DFT results

CaZnOS (calcium zinc oxysulfide) in P63mc / DFT-PBE / average volume per atom: 17.7 Å³ per atom